Calculated properties

DFT-PBEsol predicts that SnGe$_{2}$SiO$_{8}$ [Cmmm] has a static dielectric constant of 15.

DFT-PBEsol predicts that Li3N [P6/mmm] (-1.2% biaxial strain in the (0001) plane) (remark: doubtful) has a mean electron effective mass of 0.36 electron masses.

DFT-r2SCAN predicts that Cu$_{4}$W$_{3}$NbTi$_{4}$ [P-1] (under 5 GPa) has a calculated band gap of 0.0 eV.

DFT-PBEsol predicts that B$_{5}$P$_{2}$Bi$_{2}$Sb [R3m] (under biaxial strain of -1.2% in the (11-20) plane) has an energy relative to the unstrained cell of 3.972 meV/atom and a mean in-plane stress, positive in tension of -3.324 GPa.

DFT-r2SCAN gives Pb2Sn2SSe3 [P4mm] (remark: doubtful: the gap is so narrow that the bands may be inverted) a mean electron effective mass of 0.28 electron masses.

DFT-r2SCAN gives Mg$_{3}$Sn$_{2}$S$_{4}$Se [R3m] a volume of 27 Å³ per atom.

LDA (VWN) gives CoTi [Pm-3m] (under biaxial strain of -2% in the (110) plane) a net magnetic moment of 0.0 μB per atom.

MACE-MPA-0 (machine-learned potential) predicts that Ta2RhNi8 [C2/m] (remark: without LO-TO splitting) has a highest zone-center phonon frequency of 234 cm⁻¹.